Calculations on SmGaSe$_{2}$ (Pm, monoclinic) with PBEsol+SOC yield a magnetic moment per atom of 1.3 μ_B/atom.
Calculations on Cu$_{2}$MnSnTeSe$_{3}$ (Cm, monoclinic) with HSE06 yield a magnetic moment per atom of 0.6 μ_B/atom.
With PBEsol, we obtain for Ta2Mn2Ir3Rh (Fmmm) (remark: doubtful: it relaxed to a cell whose proportions differ from the given one's by over 8%) a magnetic moment per atom of 0.5 μ_B/atom.
With optB88-vdW, we obtain for NbCo$_{2}$Zn (Fm-3m, cubic) (ε$_{biax}$ = +1.2% in the (001) plane) a magnetic moment per atom of 0.2 μ_B/atom.
Calculations on Heusler NbCo$_{2}$Al with PBEsol+SOC yield a magnetic moment per atom of 0.5 μ_B/atom. Experiment gives NbCo2Al (Fm-3m) a saturation moment per atom of 0.338 μB (L2_1).
Calculations on TiVRhGa (F-43m, cubic) with r²SCAN yield a magnetic moment per atom of 0.7 μ_B/atom.
With WC, we obtain for Ti$_{2}$NiAg (P4/mmm, tetragonal) (in the Sc$_{2}$NiAg lattice) a magnetic moment per atom of 0.4 μ_B/atom.
With WC, we obtain for WRuCoNi (Pmmm, orthorhombic) (ε$_{biax}$ = +2% in the (001) plane) a magnetic moment per atom of 0.2 μ_B/atom.